First-principles data

At the r²SCAN-D4//ωB97X-D3(BJ) level, the gas-phase dissociation PO2Cl → POCl + O (remark: not checked against measurements) shows a bond dissociation energy at 0 K of 5.03 eV.

According to r²SCAN, the 13 O atoms (those within 4 Å of the defect) at an O vacancy (charge 0; the missing O was bonded to 1 In and 3 Zn; nearest metals In at 1.6 Å, Zn at 1.8 Å, Zn at 2.2 Å, Zn at 2.6 Å and In at 3.2 Å) in InGaZnO4 in the amorphous state (remark: not checked against measurements; a learned potential made the glass) has a mean initial-state O 1s binding-energy shift (relative to the same atoms without the defect) of 0.07 eV.

At the ωB97M-V/SMD//B3LYP-D4 level, the aqueous cleavage of the Si-N bond of Si(CH3)3-NHSiH3 (a cluster model of SiCN) by HF2⁻ (3 further explicit waters, etchant at 1 mol/L, associative path) (remark: this method missed its lab check; the change with temperature is unreliable; ωB97M-V's Si-N barriers are far below those from measured etch rates) shows a Gibbs energy barrier at 80 °C (largest rise from the reactants or any minimum reached first) of 86.2 kJ/mol and a log10 of the Eyring rate per bond in s⁻¹ (80 °C, 1 mol/L of etchant) of 0.1.

According to LDA on r²SCAN+rVV10 geometries, a free-standing (-111) slab of monoclinic (P21/c) ZrO2 with 6 cation layers (bare, doped with 1 Al for Zr and 1 interstitial H per 44 Å² cell, dopants in the outermost cation layer) (remark: not checked against measurements) has a solution energy (taking up corundum and H2O and giving off monoclinic ZrO2) of -0.159 eV per Al and a change on doping in the vacuum-level step (face near the dopants minus far face) of -0.23 eV.